At the DFT-HSE06 level, the FeVO4-II(011) surface (terminated by 3 O, with O beneath, from the bulk band edges) shows an ionization potential (IP) of 9.06 eV.